{"formula": "HfTi3N4", "sg": "P63/mmc", "xc": "r2SCAN meta-GGA", "shear modulus G [GPa]": 191, "Young's modulus of elasticity [GPa]": 470}
{"formula": "GaSiTe", "sg": "R-3m", "xc": "HSE06 hybrid DFT", "calculated band-gap energy [eV]": 1.28}